Computed values

Within LAK on r²SCAN geometries, an H atom (neighbours Ga at 1.60 Å (which has 3 O), In at 1.98 Å (4 O); nearest O at 2.51 and 2.56 Å) at an O vacancy holding one H (charge -1; as H on metal; the missing O was bonded to 2 In, 1 Ga and 1 Zn; nearest metals Zn at 1.8 Å, In at 1.8 Å, Ga at 1.9 Å, In at 2.7 Å and Ga at 3.3 Å) in InGaZnO4 (amorphous, quench rate = 270 K/ps) (remark: such values missed their lab check, which had only other elements; a learned potential made the glass; it may ionize in a larger cell; metals trap two of the electrons, and in HSE06 such forms are almost never as stable as charge +1; includes a lasting rearrangement of the glass) is found to have a ²H quadrupole coupling C_Q (eQV_zz/h) of 0.089 MHz and an electric-field-gradient (EFG) asymmetry η of 0.13.